DFT results

AlNTi3 (space group Pm-3m, cubic)
functional: r2SCAN meta-GGA
G: 30.1 GPa
E: 85.2 GPa
transverse contraction ratio: 0.42
ρ: 4.41 g/cm3
hydrostatic bulk modulus: 174 GPa
A_U: 3.4

Ba2MgGa3Al4 (space group P-4m2)
functional: r2SCAN meta-GGA
G: 39.1 GPa
E: 93.5 GPa
transverse contraction ratio: 0.20
ρ: 4.36 g/cm3
hydrostatic bulk modulus: 51.3 GPa
A_U: 0.22

C14H14O7Zn (space group P21)
functional: r2SCAN+rVV10
G: 8.7 GPa
E: 22.9 GPa
transverse contraction ratio: 0.31
ρ: 1.81 g/cm3
hydrostatic bulk modulus: 16.9 GPa
A_U: 3.5

C14H14N2O (space group P-1, triclinic)
functional: r2SCAN+rVV10
G: 5.8 GPa
E: 15.2 GPa
transverse contraction ratio: 0.30
ρ: 1.38 g/cm3
hydrostatic bulk modulus: 11.8 GPa
A_U: 2.4